DFT results

nickel aluminum arsenide (Ni4AlAs3) (space group P-6m2), substitutional tin on the aluminum site, 1 in 4
functional: DFT (PBEsol)
near-Fermi-level density of states (DOS, window half-width ≈ 0.4 eV): 0.527 states/eV per atom

Cs2Ga2TeS3 (space group P1)
functional: PET-OMat-S+D3(BJ) (machine-learned potential)
isotropic aggregate V_S: 1.401 km/s
θ_D^el: 144.9 K